Calculated properties

1. Sr-doped tetragonal HfO₂ (P42/nmc, 6.25% cation substitution, 3.12% of O sites vacant for charge compensation) with dopants sequentially filling adjacent cation planes perpendicular to the b axis of the polar phase, stress-free, Hf30Sr2O62 cell: DFT-HSE06 (remark: the same calculation in r2SCAN+rVV10 missed its lab check; the tetragonal cell is distorted, and is tetragonal only on average) mean static dielectric constant at fixed strain 29.1, ε_min^S (static, smallest principal value) 24.1, second-largest principal static permittivity at constant strain 25.7, maximum principal value of the clamped static dielectric tensor (constant strain) 37.6
2. C (Fd3̄m, No. 227), interstitial O atom, neutral, 1e20 defects/cm³, 300 K, relaxation-time approximation: r²SCAN + T-matrix and Boltzmann transport (remark: this method missed its lab check; rough, as an atom is too loosely held to be harmonic) phonon frequency at 50% cumulative lattice thermal conductivity 8.2 THz, phonon mean-free-path threshold below which 50% of heat conduction occurs 840 nm